Calculated properties

hydroxylated α-cristobalite SiO2(101) (single silanols, 4.9 OH/nm²), band of the symmetric C-H stretch of CH3 bonded to N (4 modes per cell) at the reacting site after the step O-SiMe3* + ZrCp(NMe2)3 → O-Zr(C5H5)(NMe2)2* + SiMe3(NMe2) (earlier: SiMe3(NMe2) binds at O-H and loses NMe2 as HNMe2), 1.6 nm² cell by rev-vdW-DF2 (remark: not checked against measurements; the product may have lower forms) => infrared intensity (per cell, field normal to the surface) 39 km/mol